Calculated properties

Q: What does r²SCAN give for NaPb (space group No. 123)?
A: The shear modulus is 16 GPa and the Young's modulus is 40 GPa.

Task: estimate the r²SCAN result for Pd4Pb (space group No. 87).
Answer: shear modulus 31 GPa and Young's modulus 88 GPa

Q: What does r²SCANh give for In8W7Se15S7 (space group No. 146)?
A: The computed band gap is 1.12 eV.

Task: estimate the r²SCAN result for MnGe (manganese monogermanide) (space group No. 194).
Answer: volume 16.3 Å³ per atom